BSE on r²SCAN gives LiBe2H3I2 (space group P321, No. 150) a lithium K-edge XANES linear dichroic signal of 11.710 Mb and an energy of the first Li K-edge peak below the conduction band minimum (BSE) of 0.8 eV. a learned potential, harmonic, on a structure that the potential relaxed and DFT didn't predicts that LiYPt2As2 (space group P63/mmc) (at: M) has a MLIP-predicted lowest ω_opt(Γ) (< 0 if imaginary) of 31 cm^-1, a highest Γ-point phonon frequency without LO-TO splitting (machine-learning potential) of 354 cm^-1, a lowest cell-doubling zone-boundary phonon frequency (MLIP, imaginary modes shown as negative) of 19 cm^-1, a MLIP minimum phonon frequency ω_min (negative if imaginary, otherwise 0) of 0 cm^-1, a phonon ω_max (MLIP) of 357 cm^-1 and an average phonon frequency from a machine-learning interatomic potential of 166 cm^-1. HSE06 predicts that Cs3NaGe4 (space group Cmcm, No. 63) has a theoretical direct band gap of 1.60 eV. r²SCAN+rVV10 with independent particles and HSE06's gap, where absorption reaches 1 per μm gives HgInGaSe2 (space group Pmn21) a threshold energy hν for an absorption coefficient of 1 per micron of 1.82 eV. r2SCAN predicts that NaLaGeSe4 (space group P21, No. 4) has a magnetization M of 0.0 Bohr magnetons per atom. r2SCAN gives Zr6RuSb2 (space group I4/mmm, No. 139) a volume per atom of 23 A^3/atom. r²SCAN+rVV10 predicts that RbBS4 (space group C2/c, No. 15) has an E_form of -0.7 eV/atom. As measured, AlP (F-43m) has a bulk modulus of 95 GPa. r²SCAN, Reuss's bound at 300 K predicts that 2H-aluminium phosphide has a r2SCAN Reuss-averaged bulk modulus at 300 K of 89 GPa. r2SCAN gives La2SbH3 (space group P-3m1, No. 164) a theoretical electronic band gap of 1.0 eV. derived from perturbation theory for the dielectric response (r²SCAN) predicts that ZrBr2Cl2 (space group Cmmm) has a highest principal index of refraction of 2.11 and a largest principal Born effective charge of Zr of 6.11 e. In experiments on Hf3AlN (phase not stated), the density is 11.2 g/cm³ (ceramic). r²SCAN+rVV10 gives Hf3AlN (space group Cmcm, No. 63) a mass per unit volume of 11.61 g/cm³, a formation energy with respect to competing phases of -33 meV atom⁻¹, a cohesive energy of the solid of 6.80 eV/atom and a density of states at the Fermi level of 0.46 per eV per atom. HSE06 predicts that KClF (space group I4/mmm, No. 139) has a volume per atom of 23 A^3/atom. r2SCAN predicts that Zr3Al4C6 (space group R-3m, No. 166) has a mass per unit volume of 4.76 g/cm³, a formation energy with respect to competing phases of 33 meV atom⁻¹, a cohesive energy of the solid of 6.52 eV/atom and a density of states at the Fermi level of 0.15 per eV per atom. PBEsol, quasi-harmonic to first order predicts that B2 SmTl has an average linear thermal expansion coefficient from 300 to 1000 K calculated with PBEsol of 15.9 10⁻⁶/K, a mean linear thermal expansivity at 300 K calculated with the PBEsol functional of 15.5 10⁻⁶/K and a PBEsol Grüneisen parameter γ at 300 K of 1.86. HSE06 predicts that potassium selenocyanate (KSeCN) (space group Pbcm, No. 57) has a theoretical electronic band gap of 4.7 eV. G0W0@r²SCAN gives calcium thiocyanate (Ca(SCN)2) (space group P-421m, No. 113) (start: r²SCAN) a lowest direct QP gap from one-shot GW starting from r2SCAN of 5.87 eV and a r2SCAN-based G0W0 direct–fundamental gap difference of 0.05 eV. r2SCAN predicts that the (210) surface of NbNiB2 (space group Pnma) (no spin) has a surface energy σ of 2.8 J m-2. r2SCAN gives BaYCuTe3 (space group Cmcm, No. 63) an average electron effective mass of 0.52 m_e. r2SCAN predicts that Os2TiAl (space group Fm-3m, No. 225) has a volume per atom of 14 A^3/atom. r2SCAN gives Ta2NbAlB8 (space group P6/mmm, No. 191) a solar-weighted absorptance of a planar surface of 36 %, a Q_LSP (−ε′/ε″) at 532 nm of 0.14, a spectral reflectance at 532 nm of 54 % and a visible light transmittance of a film 10 nm thick of 24 %. r2SCAN gives Y2BeB3 (space group Pmm2, No. 25) an E_form of -0.4 eV/atom. r2SCAN predicts that MgIn2Te4 (space group I-4) has an optical dielectric constant calculated with r2SCAN of 7.55. r2SCAN predicts that LiLa2FeO6 (space group R-3, No. 148) has an average electron effective mass of 3.07 m_e. r2SCAN gives potassium yttrium carbonate (KY(CO3)2) (space group C2/c, No. 15) a magnetization M of 0.0 Bohr magnetons per atom.